Calculated properties

Within PBEsol+DMFT, tetragonal HfFe4Ge6 (No. 121) is found to have a maximum long-time d-shell magnetic moment in the paramagnetic phase of 0.102 μB and an instantaneous d-shell moment (maximum over sites) of 1.641 μB.